First-principles data

When an O atom (of a hydroxyl; neighbours Zn at 1.96 Å (which has 4 O), In at 2.30 Å (6 O), In at 2.30 Å (5 O); H at 0.975 Å; 0.98 Å from the defect) at interstitial H (charge +1; as a hydroxyl; nearest metals In at 2.6 Å, Zn at 2.6 Å, In at 2.7 Å, In at 2.7 Å and In at 3.0 Å) in amorphous ternary oxide containing indium and zinc in a mole ratio of 2 to 1 is calculated with LAK on r²SCAN geometries (remark: such values missed their lab check; a learned potential made the glass; includes a lasting rearrangement of the glass), the oxygen-17 quadrupolar coupling C_Q is -5.99 MHz and the electric field gradient asymmetry parameter is 0.20.
When an O atom (bonded to 2 In and 1 Ga; 3.84 Å from the defect) at an O vacancy (charge 0; the missing O was bonded to 4 In; nearest metals In at 1.8 Å, In at 1.9 Å, In at 2.4 Å, In at 2.5 Å and Ga at 3.5 Å) in amorphous ternary oxide containing indium and gallium in a mole ratio of 2 to 1 is calculated with LAK on r²SCAN geometries (remark: such values missed their lab check; a learned potential made the glass), the oxygen-17 quadrupolar coupling C_Q is 4.21 MHz.
When an O atom (bonded to 4 Ga; 3.62 Å from the defect) at interstitial H (charge +1; as a hydroxyl; nearest metals Ga at 2.3 Å, Ga at 2.5 Å, Ga at 2.6 Å, Ga at 2.7 Å and Ga at 2.9 Å) in amorphous ternary oxide containing indium and gallium in a mole ratio of 1 to 5 is calculated with LAK on r²SCAN geometries (remark: such values missed their lab check; a learned potential made the glass), the oxygen-17 quadrupolar coupling C_Q is -2.49 MHz.
When an O atom (neighbours Zn at 1.89 Å (which has 4 O), Zn at 1.94 Å (3 O), In at 2.05 Å (4 O); 2.42 Å from the defect) at an O vacancy holding one H (charge +1; as H on metal; the missing O was bonded to 2 In and 2 Zn; nearest metals Zn at 1.9 Å, Zn at 1.9 Å, In at 2.1 Å, In at 2.5 Å and Zn at 3.7 Å) in amorphous In-Ga-Zn oxide (In:Ga:Zn = 3:1:1) is calculated with LAK on r²SCAN geometries (remark: such values missed their lab check; a learned potential made the glass), the oxygen-17 quadrupolar coupling C_Q is 4.91 MHz and the electric field gradient asymmetry parameter is 0.72.
We ran LAK on r²SCAN geometries on an O atom (bonded to 3 In and 1 Zn at 1.98 to 2.22 Å) in amorphous In-Ga-Zn-O (In:Ga:Zn = 10:1:1) (defect-free quenched configuration #7) (remark: such values missed their lab check; a learned potential made the glass) and found that its oxygen-17 quadrupolar coupling C_Q is 0.93 MHz.
We ran r2SCAN on an O atom (bonded to 2 In and 2 Ga; to 1 In and 2 Ga without the defect; 2.81 Å from the defect) at an O vacancy (charge +2; the missing O was bonded to 1 In and 2 Ga; nearest metals Ga at 1.8 Å, Ga at 2.3 Å, In at 2.5 Å, In at 3.1 Å and In at 3.4 Å) in amorphous ternary oxide containing indium and gallium in a mole ratio of 1 to 1 (remark: such values missed their lab check; a learned potential made the glass) and found that its oxygen-17 quadrupolar coupling C_Q is -2.30 MHz and its electric field gradient asymmetry parameter is 0.66.
We ran HSE06 on r²SCAN geometries on an O atom (bonded to 2 In and 1 Ga; 3.16 Å from the defect) at interstitial H (charge -1; as H on metal; nearest metals Ga at 1.6 Å, In at 2.4 Å, In at 3.1 Å, In at 3.3 Å and Ga at 3.6 Å) in amorphous ternary oxide containing indium and gallium in a mole ratio of 3 to 1 (remark: such values missed their lab check; a learned potential made the glass; usually not the lowest form at this charge; includes a lasting rearrangement of the glass) and found that its oxygen-17 quadrupolar coupling C_Q is 6.19 MHz.
We ran r2SCAN on an O atom (bonded to 2 Ga and 1 Zn; 2.85 Å from the defect) at an O vacancy holding two H (charge +2; as one H on metal and a hydroxyl; the missing O was bonded to 1 In and 2 Ga; nearest metals Ga at 1.9 Å, In at 1.9 Å, Ga at 3.1 Å, Ga at 3.2 Å and Ga at 3.6 Å) in amorphous In-Ga-Zn-O (In:Ga:Zn = 2:3:1) (remark: such values missed their lab check; a learned potential made the glass; includes a lasting rearrangement of the glass) and found that its oxygen-17 quadrupolar coupling C_Q is 5.11 MHz and its electric field gradient asymmetry parameter is 0.37.